Simulation summary

- Ti₂Pd₂AlSb in I4̄2d, No. 122, Al monovacancy, in the growth regime where the defect forms most readily: r2SCAN with HSE06 band edges energy of formation for net charge -3 with the electron chemical potential at the VBM 5.37 eV
- CdSiAsP in I2₁2₁2₁, No. 24, Nb substitutional on Si, in the growth regime where the defect forms most readily: r2SCAN with HSE06 band edges energy of formation for net charge +1 with the electron chemical potential at the VBM 1.42 eV, energy of formation for net charge 0 with the electron chemical potential at the VBM 2.14 eV, energy of formation for net charge -1 with the electron chemical potential at the VBM 3.62 eV, energy of formation for net charge -2 with the electron chemical potential at the VBM 6.05 eV
- Zn3In2Se6 in R3, In vacancy, site 3a at 0 0 0.5, in the growth that favours it most: r2SCAN+rVV10 with HSE06 band edges (remark: further charges may be stable) energy of formation for net charge +3 with the electron chemical potential at the VBM 1.77 eV, energy of formation for net charge +2 with the electron chemical potential at the VBM 1.61 eV, energy of formation for net charge +1 with the electron chemical potential at the VBM 1.97 eV, energy of formation for net charge 0 with the electron chemical potential at the VBM 2.48 eV, energy of formation for net charge -1 with the electron chemical potential at the VBM 2.99 eV, energy of formation for net charge -2 with the electron chemical potential at the VBM 4.03 eV
- Cd₃ZnTe₄ in I4̄2m, No. 121, interstitial Cd, in the growth regime where the defect forms most readily: r2SCAN+rVV10 with HSE06 band edges (remark: further charges may be stable) energy of formation for net charge +2 with the electron chemical potential at the VBM -0.33 eV, energy of formation for net charge +1 with the electron chemical potential at the VBM 0.86 eV, energy of formation for net charge 0 with the electron chemical potential at the VBM 2.23 eV